Compound & Space group & Case & Method & Remark & Principal ⁹¹Zr hyperfine value (smallest in size) [MHz] & Principal ⁹¹Zr hyperfine value (middle in size) [MHz] & Principal ⁹¹Zr hyperfine value (largest in size) [MHz] \\
\hline
monoclinic ZrO2 & P21/c, no. 14 & Ge–Ge defect pair (Ge(Zr)–Ge(Zr)), charge +1, spin 1/2, about Ci symmetry, nucleus: Zr with 7 O at 2.05 to 2.30 Å, 4.52 Å from the atom with the most spin, mean of 2 alike & HSE06 & the isotropic part is numerically unsure by about 3 MHz; the isotropic part lacks core polarization & -0.38 & -0.41 & -0.84 \\